DFT results

ScInSn (P21/c); DFT-r2SCAN; D(E_F) with spin-orbit interaction: 0.37 per eV per atom
delta-Tm2S3 (P2_1/m, no. 11); DFT-r2SCAN; mean Bader atomic volume of thulium: 14.5 Å^3; mean Bader atomic volume of sulfur: 28.2 Å^3
Ca3Ga4 (Immm, no. 71); DFT-r2SCAN; Ca 3d projected DOS at the Fermi level (states/eV per Ca atom): 0.40; Ga 4s projected DOS at the Fermi level (states/eV per Ga atom): 0.008; Ga 4p projected DOS at the Fermi level (states/eV per Ga atom): 0.59
Ta2O5 (Pmmn, no. 59); DFT-r2SCAN; modulus of rigidity (G): 61.5 GPa; modulus of elasticity in tension: 168 GPa; lateral contraction ratio ν: 0.37; calculated density: 7.59 g/cm^3; K: 213 GPa; universal elastic anisotropy index: 3.1; vs experiment: Ta2O5 (phase not stated): shear modulus 58 GPa (effective C44 of textured sputtered film, surface acoustic waves), Young's modulus 133 GPa (film, dual ion beam sputtered), Poisson's ratio 0.23 (deposited film), density 8.2 g/cm³ (printed as specific gravity)